Sr2Bi2O5 (space group Pnma)
functional: DFT-r2SCAN
calculated largest energy gap near the Fermi level: 2.673 eV
calculated energy separation between the highest filled and lowest empty states: 2.673 eV

Pd2In3 (space group P-3m1), Ag-on-In substitution (11-fold site), 1 of 27 replaced
functional: DFT-HSE06
D(E) averaged from about 0.4 eV below to about 0.4 eV above E_F: 0.222 states/eV per atom